Within r2SCAN, NiThS (P63/mmc) is found to have an E_f of -1.26 eV/atom.